Within r2SCAN + spin-orbit coupling, holes in As2Se3 (R-3m) (remark: The undoped crystal's own electrons and holes change the coefficient by 10 μV/K or more up to 10¹⁸ per cm³ at 600 K and up to 10¹⁹ at 900 K, and the second set's often at heavier doping and lower temperature too. Those values, of which some even have their sign reversed, hang on the gap, and on giving electrons and holes the same relaxation time. r2SCAN usually makes a gap too narrow. HSE06 gives these bands a gap of 0.74 eV) is found to have a Seebeck coefficient at 600 K and a carrier concentration of 1e+18 cm⁻³ of 456 uV/K, a Seebeck coefficient at 600 K and a carrier concentration of 1e+19 cm⁻³ of 456 uV/K, a Seebeck coefficient at 600 K and a carrier concentration of 1e+20 cm⁻³ of 265 uV/K and a Seebeck coefficient at 600 K and a carrier concentration of 1e+21 cm⁻³ of 102 uV/K.

Electrons in M'-YTaO4 (P2/c) was studied in r2SCAN + spin-orbit coupling, where its Seebeck coefficient at 600 K and a carrier concentration of 1e+18 cm⁻³ equals -725 uV/K, its Seebeck coefficient at 600 K and a carrier concentration of 1e+19 cm⁻³ equals -527 uV/K, its Seebeck coefficient at 600 K and a carrier concentration of 1e+20 cm⁻³ equals -330 uV/K and its Seebeck coefficient at 600 K and a carrier concentration of 1e+21 cm⁻³ equals -149 uV/K.

Within r2SCAN + spin-orbit coupling, valence-band holes in Mg₂TiTa₂N₆ (C2/m, #12) (remark: The undoped crystal's own electrons and holes change the coefficient by 10 μV/K or more up to 10¹⁸ per cm³ at 900 K, and the second set's often at heavier doping and lower temperature too. Those values hang on the gap, and on giving electrons and holes the same relaxation time. r2SCAN usually makes a gap too narrow. HSE06 gives these bands a gap of 1.65 eV) is found to have a Seebeck coefficient at 600 K and a carrier concentration of 1e+18 cm⁻³ of 641 uV/K, a Seebeck coefficient at 600 K and a carrier concentration of 1e+19 cm⁻³ of 445 uV/K, a Seebeck coefficient at 600 K and a carrier concentration of 1e+20 cm⁻³ of 264 uV/K and a Seebeck coefficient at 600 K and a carrier concentration of 1e+21 cm⁻³ of 125 uV/K.

Conduction electrons in Cs₂U₂O₇ (C2/m, #12) was studied in r2SCAN + spin-orbit coupling (remark: The undoped crystal's own electrons and holes change the coefficient by 10 μV/K or more up to 10¹⁸ per cm³ at 900 K, and the second set's often at heavier doping and lower temperature too. Those values hang on the gap, and on giving electrons and holes the same relaxation time. r2SCAN usually makes a gap too narrow. HSE06 gives these bands a gap of 2.96 eV), where its Seebeck coefficient at 600 K and a carrier concentration of 1e+18 cm⁻³ equals -703 uV/K, its Seebeck coefficient at 600 K and a carrier concentration of 1e+19 cm⁻³ equals -504 uV/K, its Seebeck coefficient at 600 K and a carrier concentration of 1e+20 cm⁻³ equals -306 uV/K and its Seebeck coefficient at 600 K and a carrier concentration of 1e+21 cm⁻³ equals -108 uV/K.

Within HSE06 + spin-orbit coupling, valence-band holes in Ag₂GeTe₃ (Cc, #9) is found to have a Seebeck coefficient at 600 K and a carrier concentration of 1e+18 cm⁻³ of 115 uV/K, a Seebeck coefficient at 600 K and a carrier concentration of 1e+19 cm⁻³ of 328 uV/K, a Seebeck coefficient at 600 K and a carrier concentration of 1e+20 cm⁻³ of 172 uV/K and a Seebeck coefficient at 600 K and a carrier concentration of 1e+21 cm⁻³ of 61 uV/K.

Electrons in Ga2TeSe4 (I4/m) was studied in r2SCAN + spin-orbit coupling, where its Seebeck coefficient at 600 K and a carrier concentration of 1e+18 cm⁻³ equals -645 uV/K, its Seebeck coefficient at 600 K and a carrier concentration of 1e+19 cm⁻³ equals -448 uV/K, its Seebeck coefficient at 600 K and a carrier concentration of 1e+20 cm⁻³ equals -260 uV/K and its Seebeck coefficient at 600 K and a carrier concentration of 1e+21 cm⁻³ equals -112 uV/K.

Holes in NaHg2O2I (P6222) was studied in r2SCAN + spin-orbit coupling, where its Seebeck coefficient at 600 K and a carrier concentration of 1e+18 cm⁻³ equals 702 uV/K, its Seebeck coefficient at 600 K and a carrier concentration of 1e+19 cm⁻³ equals 504 uV/K, its Seebeck coefficient at 600 K and a carrier concentration of 1e+20 cm⁻³ equals 306 uV/K and its Seebeck coefficient at 600 K and a carrier concentration of 1e+21 cm⁻³ equals 117 uV/K.

Valence-band holes in Ca₅GeSe₆ (C2/m, #12) was studied in r2SCAN + spin-orbit coupling, where its Seebeck coefficient at 600 K and a carrier concentration of 1e+18 cm⁻³ equals 740 uV/K, its Seebeck coefficient at 600 K and a carrier concentration of 1e+19 cm⁻³ equals 541 uV/K, its Seebeck coefficient at 600 K and a carrier concentration of 1e+20 cm⁻³ equals 344 uV/K and its Seebeck coefficient at 600 K and a carrier concentration of 1e+21 cm⁻³ equals 153 uV/K.

Conduction electrons in MgB₉N (R3̄m, #166) was studied in r2SCAN + spin-orbit coupling, where its Seebeck coefficient at 600 K and a carrier concentration of 1e+18 cm⁻³ equals -584 uV/K, its Seebeck coefficient at 600 K and a carrier concentration of 1e+19 cm⁻³ equals -387 uV/K, its Seebeck coefficient at 600 K and a carrier concentration of 1e+20 cm⁻³ equals -201 uV/K and its Seebeck coefficient at 600 K and a carrier concentration of 1e+21 cm⁻³ equals -78 uV/K.

Valence-band holes in weberite-type La₃TaO₇ was studied in HSE06 + spin-orbit coupling, where its Seebeck coefficient at 600 K and a carrier concentration of 1e+18 cm⁻³ equals 704 uV/K, its Seebeck coefficient at 600 K and a carrier concentration of 1e+19 cm⁻³ equals 506 uV/K, its Seebeck coefficient at 600 K and a carrier concentration of 1e+20 cm⁻³ equals 310 uV/K and its Seebeck coefficient at 600 K and a carrier concentration of 1e+21 cm⁻³ equals 132 uV/K.

Within HSE06 + spin-orbit coupling, valence-band holes in Sn₂As₂Te₅ (P3̄m1, #164) is found to have a Seebeck coefficient at 600 K and a carrier concentration of 1e+18 cm⁻³ of 80 uV/K, a Seebeck coefficient at 600 K and a carrier concentration of 1e+19 cm⁻³ of 164 uV/K, a Seebeck coefficient at 600 K and a carrier concentration of 1e+20 cm⁻³ of 168 uV/K and a Seebeck coefficient at 600 K and a carrier concentration of 1e+21 cm⁻³ of 62 uV/K.

Within HSE06 + spin-orbit coupling, valence-band holes in CuIn₂PS₂ (I4̄m2, #119) is found to have a Seebeck coefficient at 600 K and a carrier concentration of 1e+18 cm⁻³ of 659 uV/K, a Seebeck coefficient at 600 K and a carrier concentration of 1e+19 cm⁻³ of 462 uV/K, a Seebeck coefficient at 600 K and a carrier concentration of 1e+20 cm⁻³ of 274 uV/K and a Seebeck coefficient at 600 K and a carrier concentration of 1e+21 cm⁻³ of 116 uV/K.